Computed values

Pb4Hf2TiSnO12 (I4mm) / DFT-PBE / effective mass of electrons 0.31 m₀
thortveitite-type YDS / DFT-PBEsol / effective mass of electrons 0.51 m₀